formula; symmetry; case; method; remark; result
CdPb5S6; C2/m; -; DFT-PBEsol; -; "G_Hill 28.23 GPa; VRH-averaged elastic modulus E 73.32 GPa; highest zone-center phonon frequency of the computed cell 243.3 cm-1; energy relative to the composition-weighted average of PbS and CdS in their Fm3̄m forms 12.52 meV/atom; VRH Poisson's ratio 0.298; polycrystalline P-wave velocity 3.617 km s⁻¹"
ScSi₂TaO₈; I4̄; -; DFT-r2SCAN; -; "cell parameter a 4.663 angstrom; c lattice constant 10.36 angstrom"
α-AgAlO₂; -; Ru atom occupying an Al lattice site, 1 of 7 replaced; DFT-PBEsol; -; "net spin magnetic moment per cell 1 μ_B; max. atomic spin moment m_s 0.606 μ_B"
AgCu₃; Imma; (001) surface plane, d_slab = 14.7 Å; DFT-r2SCAN; doubtful; DOS near E_F (about ±0.2 eV) 0.286 states/eV per atom